[PBEsol ΔSCF on r2SCAN geometries] monoclinic ZrO2 [P21/c], La on Zr's site next to Nb on Zr's site, charge 0, atom: Nb with 7 O at 1.88 to 2.26 Å, part of the defect (remark: such values missed their lab check, which had only other elements): Nb 3d XPS chemical shift vs. Nb on the Zr site (q = +1) = -0.28 eV
[HSE06 ΔSCF on r2SCAN geometries] baddeleyite-type HfO₂, complex formed by a niobium dopant on a hafnium site and a carbon dopant on an oxygen site, charge +3, on the O site with 3 Hf at 2.04 to 2.14 Å, atom: Nb with 6 O at 1.96 to 2.29 Å and 1 C at 2.02 Å, part of the defect (remark: such values missed their lab check, which had only other elements): Nb 3d XPS chemical shift vs. Nb on the Hf site (q = +1) = -0.61 eV
[HSE06 ΔSCF on r2SCAN geometries] 2H-WS₂ [P6₃/mmc, No. 194], complex formed by a niobium dopant on a tungsten site and a chlorine dopant on a sulfur site, 2H polytype, at the measured lattice, charge 0, atom: Nb with 5 S at 2.43 to 2.44 Å and 1 Cl at 2.50 Å, part of the defect (remark: such values missed their lab check, which had only other elements): Nb 3d XPS chemical shift vs. Nb on the W site (q = -1) = 0.72 eV